Simulation summary

1. K2OsI2Cl4 (C2/m, No. 12): r2SCAN+rVV10 mean electron effective mass 1.90 m_e
2. BaPdZnGe2 (I-4m2, No. 119): r²SCAN mean Bader basin volume (Ba) 25.0 Å³, mean Bader basin volume (Pd) 21.5 Å³, mean Bader basin volume (Zn) 16.0 Å³, mean Bader basin volume (Ge) 22.1 Å³
3. Ba5SrZn6 (Cmmm, No. 65): r²SCAN interband ε2 (0.5 eV) 43, interband ε2 (0.75 eV) 32, interband ε2 (1 eV) 27, interband ε2 (1.25 eV) 17, interband ε2 (1.5 eV) 11, interband ε2 (2 eV) 13
4. LaGe (Cmcm, No. 63): r²SCAN unscreened plasma energy of free electrons 2.94 eV, least unscreened plasma energy over polarisations 2.48 eV, lowest plasmon 13.20 eV, sunlight absorbed by an opaque piece 53 %, daylight through a 10 nm film 31 %, width of hyperbolic range 0.00 eV
5. TiVCr (I4mm, No. 107): r²SCAN states at the Fermi level 0.91 per eV per atom
6. Ba6IrPt2Au (R3, No. 146): r²SCAN states at Fermi level with spin-orbit coupling 0.61 per eV per atom
7. CuFe2S4 (R3m, No. 160): r²SCAN electron density of states mass 3.8 m_e, effective density of conduction states at 300 K 1.8e+20 per cm³, distance to the next conduction band of its spin 0.12 eV, hole mass 1.4 m_e, hole density of states mass 2.7 m_e, effective density of valence states at 300 K 1.1e+20 per cm³
8. ZnGe(PO4)2 (C2/m, No. 12): r2SCAN shifted to the HSE06 gap refractive index at long wavelengths 1.71, electronic permittivity 2.92, refractive index at 589 nm 1.72, birefringence at long wavelengths 0.037, birefringence at 589 nm 0.038, Abbe number 71
9. CaRh2Ga (P63/mmc): r²SCAN mean Bader basin volume (Ca) 13.2 Å³, mean Bader basin volume (Rh) 21.1 Å³, mean Bader basin volume (Ga) 14.0 Å³
10. V6IrGe (Pm-3, No. 200): r²SCAN nearest neighbours (V–V) 2.35 Å, nearest neighbours (V–Ir) 2.65 Å, nearest neighbours (V–Ge) 2.66 Å
11. NaSrBiSe3 (P21/m): r2SCAN shifted to the HSE06 gap + SOC refractive index at long wavelengths 2.86, electronic permittivity 8.17, refractive index at 589 nm 3.60, birefringence at long wavelengths 0.188, birefringence at 589 nm 0.651, onset of direct absorption at 1 per μm 1.81 eV
12. Na2SnTeO6 (P2_1/c, No. 14): r²SCAN electrons per atom (filled shells, Sn 5s) 0.6, band centre from the valence band top (filled shells, Sn 5s) -6.80 eV, electrons per atom (filled shells, Sn 5p) 0.9, band centre from the valence band top (filled shells, Sn 5p) -4.32 eV, electrons per atom (filled shells, Te 5s) 0.7, band centre from the valence band top (filled shells, Te 5s) -9.47 eV